DFT results

1. CsMnS₄Sr (space group P2₁/m, No. 11): r2SCAN+rVV10 shifted to the HSE06 gap index of refraction at 589 nm for light polarized 22° from the c-axis 2.27, refractive index along the b axis at 589 nm 2.54, real part of the refractive index at 589 nm with the electric field 43° off the a axis 2.55